DFT results

We ran optB86b-vdW on r²SCAN geometries on Pt migration by the vacancy mechanism in Ta2AlC in P63/mmc (on Al's site, paired with a vacancy of Al) (remark: the same calculation in r2SCAN missed its lab check) and found that its activation energy of diffusion at a fixed vacancy concentration is 0.74 eV.
When the reaction O-La(iPrCp)2* + O3 → O-La(iPrCp)(iPrCpO3)* (oxidant's insertion; following O-H* + La(iPrCp)3 → O-La(iPrCp)2* + iPrCpH; the grafted La is bonded to two O and two OH of the surface) on α-cristobalite SiO2(101) with 4.9 single Si-OH groups per nm² (A = 1.63 nm² per surface cell) is calculated with RPBE//r²SCAN+rVV10 (remark: not checked against measurements; a barrierless path may exist; a higher saddle may lie on the way; one determinant describes ozone poorly; other bonds change too; the reference surface relaxed to a lower form), the reverse barrier is 2.32 eV.